Computed values

harmonic transition-state theory on optB88-vdW//rev-vdW-DF2 predicts that CHC(CF3)O* → CHC(CF2)O* + F* on Cu(111) (remark: the same calculation in rev-vdW-DF2 missed its lab check on barriers) has a log10 of the forward rate constant in s⁻¹ (200 °C) of 3.5, a log10 of the forward rate constant in s⁻¹ (300 °C) of 5.1, a log10 of the forward rate constant in s⁻¹ (400 °C) of 6.3 and a log10 of the backward rate constant in s⁻¹ (300 °C, per site at unit coverages) of 10.8. harmonic transition-state theory on optB88-vdW//rev-vdW-DF2 predicts that MoO(NH3)Cl3* decomposition to MoO(NH3)Cl2* + Cl* over Mo/N-terminated β-Mo2N(001) (remark: the same calculation in rev-vdW-DF2 missed its lab check on barriers) has a log10 of the forward rate constant in s⁻¹ (200 °C) of 7.7, a log10 of the forward rate constant in s⁻¹ (300 °C) of 8.7, a log10 of the forward rate constant in s⁻¹ (400 °C) of 9.3 and a log10 of the backward rate constant in s⁻¹ (300 °C, per site at unit coverages) of 8.2. harmonic transition-state theory on r²SCAN+rVV10//rev-vdW-DF2 gives the reaction cyclo[C(CH3)(SiH)CHCHCHCH]* → (MeCp)* + SiH* on Sc/Si-terminated ScSi(010) (axes c < a < b) (remark: the same calculation in rev-vdW-DF2 missed its lab check on barriers; the program warned about an electronic state) a log10 of the forward rate constant in s⁻¹ (200 °C) of 9.5, a log10 of the forward rate constant in s⁻¹ (300 °C) of 10.0, a log10 of the forward rate constant in s⁻¹ (400 °C) of 10.3 and a log10 of the backward rate constant in s⁻¹ (300 °C, per site at unit coverages) of -5.3. harmonic transition-state theory on r²SCAN+rVV10//rev-vdW-DF2 predicts that CH3C(CH2)NC* → CH2C(CH2)NC* + H* on Ni/Si-terminated NiSi(111) (remark: the same calculation in rev-vdW-DF2 missed its lab check on barriers; the surface itself rearranges; the barrier may be far too high, as the path may not begin at the reactant's lowest pose) has a log10 of the forward rate constant in s⁻¹ (200 °C) of -1.2, a log10 of the forward rate constant in s⁻¹ (300 °C) of 1.3 and a log10 of the forward rate constant in s⁻¹ (400 °C) of 3.1.